compound; space group; case; theory; remark; formation energy [eV/atom]
RbGaBiH; P3m1; -; PBEsol; -; -0.26
Mg₈Ag₆AlGa; I4/mmm; -; HSE06; -; -0.18
CaMgLa₂; P4mm; -; HSE06; doubtful: it includes the strain energy of another functional's geometry; -0.03
ZrPd2Zn2; P4/mbm; -; r2SCAN; -; -0.52
BaFeP; P4/nmm; -; HSE06; doubtful: it includes the strain energy of another functional's geometry; -0.35
Zn3HgSSe3; Pm; -; r2SCAN; doubtful: it includes the strain energy of another functional's geometry; -0.70
Lu2SiO5; P21/c; -; WC; doubtful: it includes the strain energy of another functional's geometry; -3.49
Ce₃YRh₄P₄; C2; -; SOGGA; doubtful: it includes the strain energy of another functional's geometry; -1.24
CsTaSBr4; C2; -; vdW-DF-cx; doubtful: it includes the strain energy of another functional's geometry; -1.53
Ti₄CuAl₃; R3m; -; PET-OMAD-S (machine-learned potential); -; -0.13
CaLa₃In₈; R3m; -; BLYP; doubtful: it includes the strain energy of another functional's geometry; -0.32
GeSbSe; C2/m; ultrathin sheet, 1L nanosheet; rev-vdW-DF2; -; 0.07